Task: estimate the HSE06 result for Sc6Pd3LiAg2 (space group Immm).
Answer: calculated bandgap 0.0 eV

Task: estimate the r2SCAN result for Ag₃Ga (space group P6̄m2, no. 187).
Answer: density 9.587 g/cm3, mean nearest-neighbour distance 2.813 angstrom, lattice constant a 2.936 angstrom, cell length c 9.123 angstrom and average of the 12 shortest interatomic distances from the Ga site 2.860 angstrom

Q: What does vdW-DF3-opt2 give for CsIn₄Br₅ (space group I4/m, no. 87)?
A: The ΔHf is -1.1 eV atom⁻¹.

Q: What does HSE06+BSE give for RbSrH₂F (space group P4/mmm, no. 123) (on the lattice of RbCaH2F)?
A: The EB of the lowest-lying direct exciton is 0.695 eV, the EX (lowest bright state) is 2.781 eV and the refractive index at 589 nm including excitonic effects is 1.915.

Q: What does HSE06 give for Cs₄TlI₄Cl (space group I4, no. 79) (-1.6% uniaxial strain along [100])?
A: The lowest zone-center optical phonon frequency (negative if imaginary) is 24.57 cm⁻¹.

Q: What does RPA@r2SCAN give for CaAlGeH (space group P3m1, no. 156)?
A: The ΔHf is -0.5 eV atom⁻¹.

Task: estimate the PBEsol result for RuOF (space group P3m1, no. 156).
Answer: DOS within ~0.2 eV of EF 0.609 states/eV per atom, ⟨vF⟩ 1.206 10⁵ m/s, spin polarization P close to the Fermi level 17.73 % and maximum site-projected spin moment 0.706 μ_B

Q: What does optB88-vdW give for Ag₂LiRhH₆ (space group P3̄m1, no. 164)?
A: The incompressibility is 36 GPa.

Task: estimate the HSE06 result for TiAg3 (space group P63/mmc) (-1% biaxial strain in the (0001) plane) (remark: doubtful).
Answer: mean atomic volume 18 Å^3/atom

Task: estimate the r2SCAN+SOC result for Ta₂Nb₂CN (space group P3m1, no. 156) (+1% biaxial strain in the (11-20) plane).
Answer: mean atomic volume 14 Å^3/atom

Task: estimate the AM05 result for KPbSb (space group P6₃mc, no. 186).
Answer: mean atomic volume 38 Å^3/atom

Task: estimate the LAK result for BaScMg2In2 (space group P-3m1).
Answer: ΔHf -0.3 eV atom⁻¹